* Cs₂S₃Ti in Cmcm: DFT (r2SCAN) mean atomic volume 31.5 Å3/atom
* MnNi₅ in Cmmm, (131) slab: DFT (r2SCAN) r2SCAN Ead(CO) -1.91 eV
* Ca₃Ga₉Pd₂ in Immm, (123) slab: DFT (r2SCAN) WF 3.88 eV
* Pd₃Si in Pnma, non-spin-polarized: DFT (r2SCAN) formation enthalpy -0.61 eV/atom [experimental value: Pd3Si (Pnma): formation enthalpy -253 kJ/mol (298 K)]
* La₁₇O₃₆Sc₆Y in P1, (102̄) slab: DFT (r2SCAN) specific surface energy 1.14 J/m²
* Gd₄PbSb₂ in I4̄2d: r2SCAN+rVV10 mean atomic volume 28.8 Å3/atom
* Cr₅Si in P3̄m1: DFT (PBEsol) formation enthalpy -0.16 eV/atom
* BSTa₂ in P6₃/mmc: DFT (PBEsol) K0 213 GPa
* CoMgNi in Amm2, (001) slab: DFT (r2SCAN) specific surface energy 1.64 J/m²
* TiMoSi in Pnma: DFT (r2SCAN) formation enthalpy -0.66 eV/atom
* Cd5Te4Se in P3m1, interstitial O: r2SCAN+rVV10 lattice volume expansion due to a single oxygen interstitial 12.2 Å^3, change in total magnetization of the cell upon insertion of one O atom 0.00 μ_B
* Cl₄MgRb₂ in I4/mmm: DFT (r2SCAN) net magnetic moment μ 0.00 Bohr magnetons per atom
* B₃LaO₁₀Sr₄ in Cm: DFT (r2SCAN) net magnetic moment μ 0.00 Bohr magnetons per atom
* Hf₂N₂Sc in Immm, dilute-limit Co incorporation: DFT (r2SCAN) dilute heat of solution of Co 1.77 eV, Co solution enthalpy at saturation 2.60 eV, Co solute misfit volume ΔV 10.4 Å^3
* MgSeO₄ (magnesium selenate) in Cmcm, (001) slab: r2SCAN+rVV10 specific surface energy 0.93 J/m²
* tetragonal zirconium oxide sulfide in P4/nmm, (001) slab: band alignment (HSE06, as a correction to r2SCAN+rVV10) HER driving force of conduction-band electrons at pH 7 from HSE06 -1.53 eV, E(O₂/H₂O) − EV (HSE06, pH 7) 1.77 eV, lower of the HER and OER driving forces at pH 7 for the most stable facet (HSE06) -1.53 eV
* CoFe₄O₈Zn in R3m, (112̄0) slab, on: cation: r2SCAN+U energy change upon NH₃ adsorption on a metal or metalloid ion -1.53 eV
* BiTeCl (bismuth telluride chloride) in P6₃mc: HSE06+D3 mean atomic volume 31.2 Å3/atom
* BiSbTe₃ in R3m: rev-vdW-DF2 mass density 7.01 g/cm³, ΔE vs. competing phases 1 meV/atom
* orthorhombic perovskite barium titanium oxide, nitrogen in an interstitial position (Nᵢ): r2SCAN, against HSE06's band edges position of the defect's donor level below E_CBM 1.80 eV, acceptor ionisation energy (EA − EV) 2.41 eV, depth of the defect's deepest level from the nearer band edge 1.80 eV
* α-stannous oxide in P4/nmm: hybrid DFT (HSE06) calculated band gap Eg 2.02 eV [experimental value: band gap 0.7 eV (indirect, approximate)]
* PrTaO₄ (praseodymium orthotantalate) in I4₁/amd: DFT (r2SCAN) (remark: 4f moments left out) net magnetic moment μ 0.00 Bohr magnetons per atom
* Zn2InPN4 in Pc, (230) surface: DFT (r2SCAN) (remark: may be polar) specific surface energy 1.51 J/m²
* AlGe₃Mo₂ in P3₂12, (213̄1) slab: DFT (r2SCAN) specific surface energy 1.80 J/m²